Within transition-state theory on ωB97M-V//r²SCAN+rVV10, MoF6 adsorbed on amorphous HfO₂ with no terminating surface groups (simulation cell cross-section 1.19 nm²) (remark: not checked against measurements; a lower, reacted state exists; includes a rearrangement of the surface; one patch of a glass that a learned potential made) is found to have an Arrhenius activation energy of molecular desorption at 250 °C of 3.01 eV, a log10 of the rate constant for non-dissociative desorption in s⁻¹ at 150 °C of -18.1, a log10 of the rate constant for non-dissociative desorption in s⁻¹ at 250 °C of -11.3, a log10 of the rate constant for non-dissociative desorption in s⁻¹ at 350 °C of -6.6 and a log10 of the rate constant for non-dissociative desorption in s⁻¹ at 450 °C of -3.3.